Computed values

[SevenNet-0 (machine-learned potential)] AuAg2Sn3 (P63/mmc): softest optical mode frequency at q = 0 (negative if unstable) = 23.69 cm^-1
[rVV10] C4H10O (P1), at 6 GPa: softest optical mode frequency at q = 0 (negative if unstable) = 106.4 cm^-1